DFT results

formula	case	theory	remark	result
solid Al(C12H28NSi2)2(Me) (C12H28NSi2 has SMILES CC(C)(C)C(=C[Si](C)(C)C)[N-][Si](C)(C)C)	molecular crystal, space group P21/c, 4 formula units per primitive cell	PBE0-D4//rev-vdW-DF2	the same calculation in rev-vdW-DF2 missed its lab check on differences between like compounds	magnitude of the static lattice energy (vibrations neglected) 121.8 kJ/mol; ΔH_sub(298 K) estimated as ΔE_static − 2RT 116.9 kJ/mol; change in D4 dispersion energy on sublimation (static, gas minus crystal) 148.9 kJ/mol
Fe₂(CO)₆(S₂)(s)	molecular crystal, space group P-1, 2 formula units per primitive cell	r2SCAN-D4//rev-vdW-DF2	the same calculation in rev-vdW-DF2 missed its lab check on differences between like compounds	magnitude of the static lattice energy (vibrations neglected) 87.0 kJ/mol; heat of sublimation at 298 K 82.2 kJ/mol; change in D4 dispersion energy on sublimation (static, gas minus crystal) 54.7 kJ/mol